Simulation summary

[HSE06 on r²SCAN geometries] indium gallium oxide (amorphous, 1 In per 2 Ga), O atom (bonded to 2 In and 1 Ga; 3.44 Å from the defect) at an O vacancy holding one H (charge -1; as H on metal; the missing O was bonded to 3 Ga; nearest metals Ga at 2.0 Å, Ga at 2.0 Å, Ga at 2.6 Å, In at 3.2 Å and Ga at 3.3 Å) (remark: such values missed their lab check; a learned potential made the glass; metals trap two of the electrons, and in HSE06 such forms are almost never as stable as charge +1): C_Q(¹⁷O) = 5.59 MHz
[HSE06 ΔSCF on r²SCAN geometries] gallium zinc oxide (amorphous, 2 Ga per 1 Zn), O atom (neighbours Ga at 1.84 Å (which has 4 O), Zn at 1.92 Å (5 O), Zn at 2.02 Å (4 O), Zn at 2.18 Å (4 O)), defect-free, quenched sample 6 (remark: not checked against measurements; a learned potential made the glass): XPS chemical shift ΔEb of the O 1s level relative to its mean in the defect-free film = -0.31 eV